Calculated properties

| compound | space group | case | functional | mean IS (vs. metallic Ru) [mm/s] |
|---|---|---|---|---|
| La-Ru-Pt compound La4Ru2Pt | Cc | recoil-free γ-ray resonance absorption by ruthenium-99 | r2SCAN | 0.02 |
| Y6Ru2Ga | Immm | 99Ru Mössbauer spectrum | r2SCAN | 0.20 |